An ordered alloy with C on 1 of 8 In sites in InP [F-43m] (neutral In7CP8 cell of symmetry F-43m) was studied in DFT-PBEsol, where its mean lattice constant a (of the host's cell) equals 5.705 Å.

Within r2SCAN on r2SCAN+rVV10 geometries, a substrate-free HfO<sub>2</sub> film 8 cation layers thick, cut parallel to the (-111) plane of the monoclinic P21/c crystal (with 4 H2O taken up on each face per 44 Å² cell) (remark: not checked against measurements; some molecules are loosely bound and turn easily; sensitive to the arrangement of H) is found to have a magnitude of the difference between its faces' vacuum levels of 0.00 eV.

gaseous CH3 (name: methyl radical) was studied in ωB97M-V//ωB97X-D3(BJ), where its C 2p share of the extra electron's orbital in the relaxed anion equals 89 %, its C 2s share of the extra electron's orbital in the relaxed anion equals 7 % and its root-mean-square radius of the extra electron's orbital in the relaxed anion equals 1.6 Å.

Within HSE06 ΔSCF on r2SCAN+rVV10 geometries, a surface Ga atom (bonded to 3 N, and to O of the adsorbate; level with the adsorbate-free surface's top heavy atom) beside reacted acetic acid (split into C2H3O2 (on Ga) and H (on N)) on bare GaN(10-10) surface (coverage 1.01 per nm²) (remark: its lab check passed, but had no case like this; other products may be lower) is found to have a core-level Ga 2p3/2 binding-energy shift (relative to the substrate's own line) of 0.33 eV.

Within scalar-relativistic PBE0, the isolated neutral P–Hf diatomic system (lowest electronic state found, head-on collision, by centre-of-mass energy) (remark: not checked against measurements) is found to have a distance of closest approach (at 1000 eV) of 0.567 Å and a distance of closest approach (at 3000 eV) of 0.3983 Å.

An N atom (bonded to 3 Si at 1.71 to 1.74 Å; 1.7 Å from the defect's centre; 0.4 Å into the amorphous Si3N4 from the interface) at a Si dangling bond (backed by three N) (charge +1; 2.0 Å into the amorphous Si3N4 from the interface) in a stack of SiO2 on Si3N4 (model 2) was studied in r2SCAN ΔSCF on HSE06 geometries (remark: atoms' shifts narrowly missed their lab check; one small model of the interface), where its core-level N 1s binding-energy shift (relative to the mean line inside the amorphous Si3N4 without the defect) equals 1.63 eV.

A Zn atom (bonded to 4 O; 3.82 Å from the defect) at an O vacancy (charge +2; the missing O was bonded to 1 In, 1 Ga and 2 Zn; nearest metals Zn at 1.9 Å, Ga at 2.4 Å, Zn at 2.5 Å, In at 2.6 Å and Ga at 3.4 Å) in amorphous InGaZnO4 was studied in LAK on r2SCAN geometries (remark: such values missed their lab check; a learned potential made the glass; includes a lasting rearrangement of the glass), where its quadrupole coupling C_Q of ⁶⁷Zn equals -14.6 MHz.

a shorted capacitor of tetragonal (P4mm) PbTiO3 (001) between Pt(001) electrodes (17 cation planes thick, ending in TiO2, fcc Pt strained to fit the film, abrupt single-domain model, with Zr in place of all the outermost cations at its top interface, polarized away from the top interface) was studied in LDA on r2SCAN+rVV10 geometries (remark: not checked against measurements), where its out-of-plane electric field in the film (negative if it opposes the polarization) equals -0.1 MV/cm.

The O-P pair (O<sub>C</sub>–P<sub>Si</sub>) in 3C-silicon carbide (in its lowest form at each charge) was studied in DFT (r2SCAN) (remark: the pair may not be bound; not checked against measurements), where its transition level above valence band (+2/+1) equals 0.68 eV, its pressure coefficient of the transition level's height above the valence band (+2/+1) equals 5 meV/GPa and its pressure coefficient of the transition level's depth below the conduction band (+2/+1) equals -8 meV/GPa.

A free-standing 0.95 nm diameter [111] nanowire of aluminum [Fm-3m] (31 atoms per repeat) was studied in DFT (r2SCAN) (remark: not checked against measurements), where its excess energy over the bulk crystal (0 K) equals 0.494 eV/atom and its excess energy per nominal surface area (0 K) equals 1.19 J/m².

Within transition-state theory on rev-vdW-DF2//r2SCAN+rVV10, the reaction O-H* + Mo(NtBu)2(NMe2)2 → O-Mo(NtBu)2(NMe2)* + HNMe2 (Mo(NtBu)2(NMe2)2 = bis(tert-butylimido)bis(dimethylamido)molybdenum) at a full inhibitor layer of bis(dimethylamino)dimethylsilane (bound by SiMe2(NMe2)2 + H* → SiC4H12N* + C2H7N; 2.1 per nm²), less one molecule per cell, on amorphous SiO<sub>2</sub> with 4.1×10¹⁴ OH/cm² (1.45 nm² cell, gas at 10 Pa) (remark: not checked against measurements; from a constrained structure, not a true saddle; one patch of a glass that a learned potential made; the reference layer relaxed to a lower form; the slab has a lower form; with estimated vibrations) is found to have a Arrhenius activation energy of the reaction from the adsorbed state (250 °C) of 0.46 eV, a log10 of the rate constant of the reaction from the adsorbed state in s⁻¹ (250 °C) of 3.3, a log10 of the reverse rate constant in s⁻¹ (250 °C) of 5.7 and a log10 of the reaction probability per collision (250 °C) of -9.6.

Interstitial N in monoclinic ZrO2 [P21/c] (charge -1, on the O site with 3 Zr at 2.05 to 2.16 Å, atom: N with 1 O at 1.49 Å and 3 Zr at 2.11 to 2.17 Å, part of the defect) was studied in DFT (r2SCAN), where its Bader charge of N (ground state) equals -0.88 e.

Within DFT-PBEsol, Pt/TaC(100) (single adatom, bare surface) (unreacted with the surface) (remark: the same calculation in r2SCAN+rVV10 missed its lab check; the program warned about an electronic state) is found to have a binding energy against the free atom (positive if bound) of 5.40 eV.

Within HSE06 ΔSCF on r2SCAN geometries, an O atom (of a hydroxyl; neighbours In at 2.24 Å (which has 6 O), In at 2.40 Å (6 O), In at 2.44 Å (6 O); H at 0.967 Å; 0.97 Å from the defect) at an O vacancy holding two H (charge +2; as one H on metal and a hydroxyl; the missing O was bonded to 4 In; nearest metals In at 2.1 Å, In at 2.2 Å, In at 2.3 Å, In at 2.3 Å and In at 3.4 Å) in amorphous In-Ga-Zn oxide (In:Ga:Zn = 10:1:1) (remark: a learned potential made the glass; without the cell's charged background, about 0.2 eV higher per unit of positive charge) is found to have a core-level O 1s binding-energy shift (relative to its element's mean in the defect-free film) of 1.66 eV.

Within collision-limit rate theory on r2SCAN-D4//ωB97X-D3(BJ), the homogeneous gas reaction in which TiBr<sub>4</sub> and BH<sub>3</sub> swap ligands to yield TiHBr<sub>3</sub> and BH<sub>2</sub>Br (remark: not checked against measurements; no saddle was found, and the real rate may be far lower) is found to have a log10 of an upper bound on the rate constant in cm³ molecule⁻¹ s⁻¹ (100 °C, high-pressure limit) of -21.0, a log10 of an upper bound on the rate constant in cm³ molecule⁻¹ s⁻¹ (200 °C, high-pressure limit) of -18.1, a log10 of an upper bound on the rate constant in cm³ molecule⁻¹ s⁻¹ (300 °C, high-pressure limit) of -16.2 and a log10 of an upper bound on the rate constant in cm³ molecule⁻¹ s⁻¹ (400 °C, high-pressure limit) of -14.8.

the gas-phase reaction Mg(OSiMe3)2 → Mg(OSiMe3) + OSiMe3 was studied in a collision-limit estimate on CCSD(T)//PBE0-D3(BJ) (remark: not checked against measurements), where its log10 of an upper bound on the high-pressure rate constant in s⁻¹ (200 °C) equals -35.2, its log10 of an upper bound on the high-pressure rate constant in s⁻¹ (300 °C) equals -25.7 and its log10 of an upper bound on the high-pressure rate constant in s⁻¹ (400 °C) equals -19.0.

HCHO adsorbed on single-layer MoS<sub>2</sub> without a substrate (coverage 0.72 per nm², intact) was studied in r2SCAN+rVV10, where its deformation energy of the surface equals 0.00 eV, its deformation energy of the adsorbate equals 0.00 eV, its interaction energy of the deformed adsorbate and surface equals -0.19 eV, its nonlocal dispersion term of the adsorption energy equals -0.12 eV, its zero-point energy change on adsorption equals 0.03 eV and its highest harmonic wavenumber of the adsorbate equals 2903 cm-1.

An O atom (neighbours Ga at 1.93 Å (which has 5 O), Ga at 1.93 Å (5 O), In at 2.09 Å (5 O); 3.69 Å from the defect) at an O vacancy (charge +1; the missing O was bonded to 1 In, 1 Ga and 1 Zn; nearest metals In at 2.3 Å, Zn at 2.3 Å, Ga at 2.6 Å, Zn at 3.2 Å and Ga at 3.6 Å) in amorphous In-Ga-Zn oxide (In:Ga:Zn = 1:3:2) was studied in DFT (r2SCAN) (remark: a learned potential made the glass; it may ionize in a larger cell; this form is never the stable one in HSE06), where its net s spin on the atom (in its PAW sphere) equals 0.006 electrons and its net p spin on the atom (in its PAW sphere) equals 0.061 electrons.

a substitutional B impurity at a lattice site 4.6 Å beneath the (110) surface of Ta was studied in r2SCAN+rVV10 on rescaled rev-vdW-DF2 geometries (remark: the same calculation in rev-vdW-DF2 missed its lab check on pure metals), where its substitution energy (B taken from gaseous BH3 minus 3/2 H2, Ta returned to solid Ta) equals 0.76 eV.

Within DFT (LDA), wz-AlN:Zn,Si with 16.7% Zn and 16.7% Si as percentages of all cation sites ((0001) film at -1% biaxial strain, one quasi-random Al32Zn8Si8N48 cell) (remark: the same calculation in HSE06 missed its lab check) is found to have a calculated band gap (counting any defect levels) of 2.78 eV.

Within r2SCAN+rVV10, the reaction Si-H + H2O → Si-OH + H2 of one molecule with one Si-H bond in hydrogenated amorphous silicon carbonitride (SiCN:H) with 21% H (modelled as Si46N32C26H28) (at one 1.49 Å bond picked for a low transition state, with the attacked Si bonded to 1 H, 1 N and 2 C, and the leaving H to 1 Si, at the transition state) (remark: the glass is a bond-switching model; other bonds change too) is found to have an imaginary wavenumber with the rest of the glass held still of 139 cm-1, a distance from the attacked Si to the leaving H of 2.08 Å, a distance from the attacked Si to the molecule's O of 1.89 Å, a distance from the molecule's O to the transferred H of 1.00 Å and a distance from the leaving H to the transferred H of 1.52 Å.

Al-site Ta (Ta<sub>Al</sub>) in B2 ruthenium aluminide [Pm-3m] was studied in RPBE (remark: not checked against measurements), where its isotropic principal value of the elastic dipole (positive if it expands the crystal) equals 6.2 eV.

iridium [Fm-3m] (under a constant hydrostatic tension of 2 GPa) was studied in RPBE, where its lattice constant a equals 3.893 Å.

YTe3 [Cmcm] (r2SCAN structure, axes a < c < b) was studied in DFT-PBEsol (remark: without dispersion, so weakly bound layers or chains may lie too far apart), where its ballistic conductance per area (across the (001) plane) equals 0.493 ×10¹⁵ S/m², its ballistic conductance per area (across the (100) plane) equals 0.493 ×10¹⁵ S/m², its ballistic conductance per area (across the (010) plane) equals 0.0218 ×10¹⁵ S/m², its ballistic conductance per area (across the (110) plane) equals 0.486 ×10¹⁵ S/m², its ballistic conductance per area (across the (101) plane) equals 0.415 ×10¹⁵ S/m² and its ballistic conductance per area (across the (011) plane) equals 0.487 ×10¹⁵ S/m².